DFT results

DFT-PBE predicts that KScO2 [R-3m, rhombohedral] (+0.8% biaxial strain in the (0001) plane) has a strain perpendicular to the (0001) plane of -0.307 %.

rev-vdW-DF2 gives h-BN [P63/mmc, hexagonal] (-3% biaxial strain in the (0001) plane) a strain perpendicular to the (0001) plane of -0.516 %.

DFT-r2SCAN gives HfZrTiN3 [P3m1] (+0.8% biaxial strain in the (0001) plane) a strain perpendicular to the (0001) plane of -0.589 %.

DFT-PBEsol predicts that Co2Cu3Al2 [R3m, rhombohedral] (+0.5% biaxial strain in the (0001) plane) has a strain perpendicular to the (0001) plane of -0.293 %.